DFT results

NbSiAs (P4/nmm, tetragonal), (110) plane strained biaxially by -1% by HSE03 -> calculated band gap 0.00 eV; vs experiment: unstrained NbSiAs (PbFCl type, P4/nmm): band gap = 0 eV (a metal, no gap)